Calculations on Y2Al4InGaN8 (space group C2/m) with PET-OMat-S (machine-learned potential) yield a Hill-averaged shear modulus G_H of 108.8 GPa, an E_VRH of 273.5 GPa, a maximum zone-centre phonon frequency ω_max of the modelled cell of 660.1 1/cm, an alloy formation enthalpy from the P2/m parent compounds YAl2InN4 and YAl2GaN4 of 5.658 meV atom⁻¹, a VRH Poisson's ratio of 0.257 and a v_L (polycrystal) of 7.699 km s⁻¹.